Calculated properties

a vacant N site near the interface of Si3N4 on both polar faces of GaN (4.0 Å into the amorphous Si3N4 from interface 2, the N face, (000-1), of GaN against Si3N4, at a site bonded to 3 Si) was studied in r2SCAN (remark: one site in one model; shallow levels aren't counted), where its lowest-energy charge state with the Fermi level at the GaN valence band edge equals 3 e and its stable defect charge state at E_F = E_C of GaN equals 1 e.
Within r2SCAN, a Ga dangling bond (backed by three N) with Ge in place of the Ga near the interface of SiO2 on the polar faces of GaN (0.7 Å into the GaN from interface 1, the Ga face, (0001), of GaN against SiO2) (remark: one site in one model; shallow levels aren't counted) is found to have a lowest-energy charge state with the Fermi level at the GaN valence band edge of 2 e and a stable defect charge state at E_F = E_C of GaN of 0.00 e.